First-principles data

Calculations on diffusion of the Si self-interstitial along the (211) twin boundary in C11b WSi2 with RPBE (remark: not checked against measurements) yield a ΔE_seg (reference: same defect in bulk WSi2, negative = segregation favored) of -4.22 eV.

Calculations on the electron-induced heterolysis TaCl4(OCH2CF3) → TaCl4⁺ + OCH2CF3⁻ in the gas phase with B2GP-PLYP-D3(BJ)//ωB97X-D3(BJ) (remark: not checked against measurements) yield a thermochemical threshold at 0 K of 8.76 eV.